compound  space group  case  functional  result
α-Ga2O3  R-3c  W substituting for Ga, 1 in 16  SCAN+rVV10  total spin moment m_s of the cell 2.926 μ_B; max. atomic spin moment m_s 2.194 μ_B
Pt5Ag4  I4/mmm  (110) surface, 12.0 Å film  SG4  theoretical VBM–CBM gap 0.00 eV